When NMe3 adsorbed on amorphous SiO2 with 4.1 OH per nm² (molecular adsorbate, areal density 0.69 nm⁻²) is calculated with r2SCAN+rVV10 (remark: one small patch, and a learned potential made the glass; the surface is metastable, as it has a lower form; at best metastable, as a reacted form is lower in r2SCAN+rVV10), the shortest hydrogen bond (O-H···N, from the surface's H to the acceptor) is 1.46 Å and the largest change in C-N bond length on adsorption is 0.017 Å.
We ran transition-state theory with Eckart tunneling on PBE0-D3(BJ)//ωB97X-D3(BJ) on gas-phase ligand exchange between SiHCl3 and SiH2I2 to form SiHCl2I and SiH2ClI (remark: not checked against measurements) and found that its log10 of the rate constant in cm³ molecule⁻¹ s⁻¹ (100 °C, high-pressure limit) is -36.0, its log10 of the rate constant in cm³ molecule⁻¹ s⁻¹ (200 °C, high-pressure limit) is -31.5, its log10 of the rate constant in cm³ molecule⁻¹ s⁻¹ (300 °C, high-pressure limit) is -28.6 and its log10 of the rate constant in cm³ molecule⁻¹ s⁻¹ (400 °C, high-pressure limit) is -26.5.
When w-ZnS with a 180° domain wall on (11-20) (armchair-oriented inversion boundary) is calculated with r2SCAN+rVV10 (remark: not checked against measurements; small changes of the gap are unreliable), the calculated band gap (of a single domain, on the supercell's k-mesh) is 2.8 eV, the calculated band gap (with the walls, on the supercell's k-mesh) is 2.8 eV, the valence band edge relative to a single domain's is 0.00 eV and the conduction band edge relative to a single domain's is 0.04 eV.
When PdSn4 in Ccce (at the r2SCAN equilibrium geometry, lattice constants ordered c < a < b) is calculated with LAK, the mean Fermi velocity is 8.16 ×10⁵ m/s.
When the gas-phase dissociation AlMe(SMe) → Al(SMe) + CH3 is calculated with B2GP-PLYP-D3(BJ)//ωB97X-D3(BJ) (remark: not checked against measurements), the bond dissociation energy at 0 K is 1.70 eV.
We ran r2SCAN+rVV10 on one Ag atom on free-standing monolayer 1H-MoS2 with a 21.8° tilt boundary of pentagons and heptagons, with S-S bonds (remark: this method missed its lab check) and found that its binding energy (at its deepest site, against the free atom, positive if bound) is 1.63 eV, its energy relative to bulk Ag (at its deepest site) is 1.54 eV and its energy relative to an adatom on the pristine sheet (at its deepest site) is -0.76 eV.
When a-InGaZnO4 (cooled at 3 K/ps) with interstitial H (structure 6, 168 atoms per cell, EF = EC, μ = ½E(H2)) is calculated with HISS (remark: a learned potential made the glass; the activation energy is too high, to judge by measurements), the lowest formation energy plus long-range migration barrier (charge +1) is 0.66 eV.
We ran DD-r2SCAN on the V_Si–In_Si pair in silicon-I (total magnetization (μB): 0 for q = +1, 1 for q = 0) (remark: it has rearranged away from the named sites) and found that its transition level above valence band (+1/0) is 0.34 eV and its transition level below conduction band (+1/0) is 0.80 eV.
When an O atom (bonded to 1 Ga and 2 Zn at 1.79 to 1.94 Å) (the lower in coupling of 2 such) in amorphous In-Ga-Zn oxide (In:Ga:Zn = 1:3:2) (defect-free, quenched sample 2) is calculated with r2SCAN with semicore states (remark: such values missed their lab check; a learned potential made the glass), the quadrupole coupling C_Q of ¹⁷O is 4.44 MHz.
When SiF3N(CH3)2 adsorbate on NbSi2(10-12), Si-terminated is calculated with rev-vdW-DF2 (remark: this method missed its lab check on binding energies), the harmonic free energy of adsorption at 10 Pa (200 °C) is 0.76 eV, the harmonic free energy of adsorption at 10 Pa (300 °C) is 1.02 eV and the harmonic free energy of adsorption at 10 Pa (400 °C) is 1.28 eV.
When HfO2:Sr (Pca2₁, 3.12% cation-site substitution, 1.56% of O sites vacant for charge balance) ((111) film, biaxial strain ε = 0%, one quasi-random cation arrangement in a Hf31SrO63 cell) is calculated with HSE06 on r2SCAN+rVV10 geometries (remark: not checked against measurements), the calculated band gap (counting any defect levels) is 5.3 eV.
When a surface Al atom (bonded to 6 Ru and 4 Al, and to Ga of the adsorbate; 0.1 Å below the adsorbate-free surface's top heavy atom; one of 2 alike) beside reacted GaEt3 (split into C2H5Ga (on Al and Ru) and 2 × C2H5 (on Ru)) on clean RuAl(110) surface (areal coverage of 1.00 per square nanometer) is calculated with RPBE ΔSCF on r2SCAN+rVV10 geometries (remark: its lab check passed, but had no case like this; its calibration, in a metal, may not carry over; other products may be lower), the core-level Al 2p3/2 binding energy (from the Fermi level, calibrated to one measured line) is 72.40 eV.
We ran transition-state theory on r2SCAN+rVV10 on one H2O molecule in porous organosilicate glass (SiCOH) with a CH3:Si ratio of 2:3 (Si27C18O45H54 model) (at the bottleneck of one simulation cell, centered 2.62 Å from the nearest atom of the unperturbed glass, shortest guest–host contact H···H 2.50 Å) (remark: this method missed its lab check on average over such films; the glass is a bond-switching model; may hold only below about 10^5 Pa; one of the path's saddles is unconfirmed, so the barrier may be too low; uncertain by an order of magnitude or more; a real film may be far more permeable) and found that its log10 of the permeability in mol/(m s Pa) (that cell's, dilute gas, 25 °C) is -9.8.
We ran r²SCAN on an In atom (bonded to 6 O; 2.54 Å from the defect) at interstitial H (charge +1; as a hydroxyl; nearest metals In at 2.5 Å, In at 2.6 Å, In at 2.6 Å, In at 2.9 Å and In at 3.1 Å) in amorphous mixed oxide of indium, gallium and zinc in the atomic proportions 10:1:1 (remark: not checked against measurements; a learned potential made the glass; without the cell's charged background, about 0.2 eV higher per unit of positive charge; with the core hole its sign may differ) and found that its initial-state In 1s binding-energy shift (relative to its element's mean in the defect-free film) is -0.01 eV and its initial-state In 1s binding-energy shift (relative to the same atom without the defect) is 0.13 eV.
When P42/nmc-phase HfO2 whose cation sites are 6.25% Sr and whose O sites are 3.12% vacant, the vacancies compensating the dopant (film constrained in plane to the (111) net of the polar phase, biaxially strained by -2%, own lowest-energy orientation, alloy modeled by one Hf30Sr2O62 SQS) is calculated with r²SCAN (remark: not checked against measurements; the tetragonal cell is distorted, and is tetragonal only on average), the shortest edge of the pseudocubic cell is 5.094 Å, the middle edge of the pseudocubic cell is 5.100 Å and the longest edge of the pseudocubic cell is 5.183 Å.
When Ta(CH3)3Cl2* + SiI3* -> Ta(CH3)3Cl* + SiClI3* on Si-terminated TaSi2 (10-12) is calculated with r2SCAN+rVV10//rev-vdW-DF2 (remark: the same calculation in rev-vdW-DF2 missed its lab check), the activation barrier from the separately adsorbed reactants is 2.01 eV.
We ran HSE06-D3(BJ)//r2SCAN+rVV10 on the etch step (*N)3SiF + HF(g) + H2O(g) → (*N)2SiF2 + *NH + H2O(g) (HF breaking the Si-N back bond, with H2O as the proton's relay) on amorphous Si3N4 with 4.3 × 10¹⁴ F/cm² and 4.3 × 10¹⁴ NH/cm² (Si site with initial bond lengths Si-F 1.58 Å and Si-N 1.73, 1.77, 1.80 Å, breaking the 1.77 Å bond, 1.16 nm² cell) (remark: not checked against measurements; its edge-sharing tetrahedra may be unusually reactive; one patch of a glass that a learned potential made; one site of one small amorphous model; the surface is metastable, as it has a lower form) and found that its reaction energy (from the separated reactants to the separated products) is -0.75 eV and its reaction energy (from the separated reactants to the adsorbed products, before desorption) is -1.12 eV.
When polar orthorhombic ZrO2 (space group Pca2₁) (εxx = εyy = +2% referred to the polar phase's (001) plane, this phase's own lowest-energy orientation) is calculated with RPA@r2SCAN on r2SCAN+rVV10 geometries (remark: not checked against measurements), the energy relative to the polar Pca21 film is -14.8 meV per formula unit.
We ran r2SCAN ΔSCF on r2SCAN+rVV10 geometries on a surface O atom (bonded to Ti; accepting an H bond from N, accepting 2 H bonds from O; 0.3 Å below the adsorbate-free surface's top heavy atom) beside reacted SiMe3(NMe2) (turned into C5H16NSi (with H from the slab, with no bond to the surface)) on (001)-oriented anatase TiO2 after surface hydroxylation (4.7 × 10¹⁴ terminal OH groups/cm²) (areal coverage of 0.78 per square nanometer) (remark: its lab check passed, but had no case like this; the real surface's full reconstruction is left out; other products may be lower) and found that its core-level O 1s binding energy (from the vacuum level of the adsorbate-free surface, calibrated to one measured line) is 535.35 eV, its core-level O 1s binding-energy shift (relative to the substrate's own line) is -0.30 eV, its initial-state part of the O 1s shift (relative to the substrate's own line) is -0.58 eV and its final-state (screening) part of the O 1s shift (relative to the substrate's own line) is 0.28 eV.
We ran PBE0-D3(BJ)//ωB97X-D3(BJ) on the gas-phase encounter complex of MoO2Br2 and Si(OSiH3)3 leading to MoO2Br and SiBr(OSiH3)3 (doublet; second reactant: a molecular model of an E′ centre, which is a threefold Si with an unpaired electron; surface modeled: silica) (remark: not checked against measurements) and found that its enthalpy at 298 K relative to the separated reactants is -29.4 kJ/mol.
When an Al atom (bonded to 4 O at 1.70 to 1.93 Å; 2.6 Å from the defect's centre; 3.0 Å into the amorphous Al2O3 from the interface) at an O vacancy (charge +2; 0.6 Å into the amorphous Al2O3 from the interface) in a stack of amorphous Al2O3 on amorphous SiO2 is calculated with HSE06 ΔSCF (remark: atoms' shifts narrowly missed their lab check; one small model of the interface; the frozen core made Al's shifts 12% off in test molecules), the core-level Al 2p binding-energy shift (relative to the mean line inside the amorphous Al2O3 without the defect) is 1.38 eV.
When the ligand transfer F* + AlCl(CH3)2 → Cl* + AlF(CH3)2, which hands Cl to a top Ga atom (originally bonded to 3 F and 2 O) on fluorinated β-Ga2O3(010), with 11.6 F per nm² (1.37 nm² cell) is calculated with r2SCAN+rVV10 (remark: the surface is metastable, as it has a lower form), the Cl-Ga distance at the transition state (a bond that the reaction forms) is 2.23 Å, the Al-F distance at the transition state (a bond that the reaction forms) is 1.76 Å, the Al-Cl distance at the transition state (a bond that the reaction breaks) is 2.97 Å and the lower bound on the transition state's imaginary frequency is 149 cm-1.
We ran r²SCAN on an O atom (bonded to 1 In, 1 Ga and 2 Zn; 3.97 Å from the defect) at interstitial H (charge +1; as a hydroxyl; nearest metals Ga at 2.5 Å, Zn at 2.5 Å, Zn at 2.5 Å, Zn at 2.6 Å and Zn at 2.9 Å) in amorphous mixed oxide of indium, gallium and zinc in the atomic proportions 1:1:4 (remark: not checked against measurements; a learned potential made the glass; without the cell's charged background, about 0.2 eV higher per unit of positive charge; with the core hole its sign may differ) and found that its initial-state O 1s binding-energy shift (relative to its element's mean in the defect-free film) is 0.35 eV and its initial-state O 1s binding-energy shift (relative to the same atom without the defect) is 0.25 eV.
We ran a collision-limit estimate on ωB97M-V//PBE0-D3(BJ) on the gas-phase reaction BiH2(OH) → BiH2 + OH (remark: not checked against measurements) and found that its log10 of an upper bound on the high-pressure rate constant in s⁻¹ (200 °C) is -13.2, its log10 of an upper bound on the high-pressure rate constant in s⁻¹ (300 °C) is -7.9 and its log10 of an upper bound on the high-pressure rate constant in s⁻¹ (400 °C) is -4.2.
When TiO2:Al (rutile, 2 Al_Ti + 1 V_O in 16 f.u.) (lowest arrangement found, (100) film at -2% biaxial strain, space group Cm, the ideal rutile cell's axes, single domain at 0 K and fixed strain) is calculated with PBEsol (remark: the same calculation in r2SCAN+rVV10 missed its lab check; the rutile cell can't hold a distortion that may lower it; the cell is polar, so this may be a frozen ferroelectric's response; undoped rutile TiO2 comes out much too soft), the mean static permittivity is 181, the static permittivity normal to the film is 114, the static permittivity along a is 115, the static permittivity along b is 86.6 and the static permittivity along c is 341.
We ran HSE06 on a-InGaZnO (In:Ga:Zn = 2:1:1) with one O atom replaced by N (O site, d(O–In) = 2.10, 2.17, 2.19, 2.38 Å in the pristine structure) (remark: a learned potential made the glass; not checked against measurements, and a related check on crystals missed; one site in one model; includes a lasting rearrangement of the glass) and found that its transition level above valence band (+1/-1) is 1.42 eV.
When a surface Hf atom (bonded to 6 O, and to O of the adsorbate; 3.3 Å below the adsorbate-free surface's top heavy atom) beside intact adsorbed EtOH on amorphous HfO2 with 6.7 OH per nm² (coverage 0.84 per nm²) is calculated with r2SCAN on r2SCAN+rVV10 geometries (remark: one small patch, and a learned potential made the glass), the Bader charge of Hf (ground state) is 2.63 e and the Bader charge of Hf (with the core hole, counting its charge) is 2.78 e.
We ran r2SCAN with HSE06 band edges on the Li_Mg defect in periclase (magnesia) (remark: a further charge may be stable; this method missed its lab check) and found that its highest stable charge is 0.00 e and its lowest stable charge is -1 e.
We ran ωB97M-V//r2SCAN+rVV10 on the reaction [C2H5O]* + MoO2Cl2 → Cl* + [C2H5O]MoO2Cl at a full inhibitor layer of ethanol (bound by EtOH + OH* → C2H5O* + H2O; 3.4 per nm²) on amorphous WO3 with an OH density of 4.1 nm⁻², as a model of native W oxide (1.46 nm² supercell) (remark: not checked against measurements; from a constrained structure, not a true saddle; one patch of a glass that a learned potential made; the products lie above the transition state) and found that its transition-state energy (relative to the separated reactants) is 1.38 eV.
We ran harmonic transition-state theory on optB88-vdW//rev-vdW-DF2 on the elementary step BHOC(CH3)(CHC(CH3)(O))(ads) → acac(ads) + BH(ads) on the Ni(111) surface (acac: acetylacetonate) (remark: the same calculation in rev-vdW-DF2 missed its lab check on barriers) and found that its log10 of the forward rate constant in s⁻¹ (200 °C) is 1.1, its log10 of the forward rate constant in s⁻¹ (300 °C) is 3.3, its log10 of the forward rate constant in s⁻¹ (400 °C) is 4.9 and its log10 of the backward rate constant in s⁻¹ (300 °C, per site at unit coverages) is 7.8.
We ran harmonic transition-state theory on r2SCAN+rVV10//rev-vdW-DF2 on the reaction IrCl2* → IrCl* + Cl* on Si-terminated IrSi(011) (axes b < a < c) (remark: the same calculation in rev-vdW-DF2 missed its lab check on barriers; the saddle has no imaginary mode on a rigid slab) and found that its log10 of the forward rate constant in s⁻¹ (200 °C) is 11.6, its log10 of the forward rate constant in s⁻¹ (300 °C) is 11.7, its log10 of the forward rate constant in s⁻¹ (400 °C) is 11.8 and its log10 of the backward rate constant in s⁻¹ (300 °C, per site at unit coverages) is 6.4.
We ran DD-PBE0 on an O vacancy holding one H in amorphous In-Ga oxide (In:Ga = 1:5) (Fermi level at the conduction band minimum, against ½O2 and ½H2) (remark: a learned potential made the glass; not checked against measurements; some of its traps are shallow in r2SCAN, and may ionise in a larger cell) and found that its standard deviation over sites of the formation energy (charge -1) is 0.40 eV.